Simulation summary

When the 180° domain wall on (010) in polar orthorhombic (Pca21) HfO2 (with the tetragonal pattern reversed and the polar layers shifted by half a cell, strained across the polar axis by 0% along a and +3% along b) is calculated with r2SCAN+rVV10 (remark: not checked against measurements), the polarization discontinuity across the wall, O retained in its cation tetrahedron is 99.9 μC/cm² and the wall-normal expansion is 7 pm.